Calculated properties

At the GGA-PBE level, AlBiNi3 (P-6m2, No. 187) shows a density of states within about 0.2 eV of the Fermi energy of 0.620 states/eV per atom.